r²SCAN, Reuss's bound at 300 K run on barium hexafluorosilicate in R-3m finished: r2SCAN Reuss-averaged bulk modulus at room temperature = 55 GPa
r²SCAN, Reuss's bound at 300 K run on L21 Ru2TiSi finished: r2SCAN Reuss-averaged bulk modulus at room temperature = 258 GPa
r²SCAN, Reuss's bound at 300 K run on PaZrTc2 in Fm-3m finished: r2SCAN Reuss-averaged bulk modulus at room temperature = 166 GPa
r²SCAN, Reuss's bound at 300 K run on AuAl9 in Cmcm finished: r2SCAN Reuss-averaged bulk modulus at room temperature = 89.8 GPa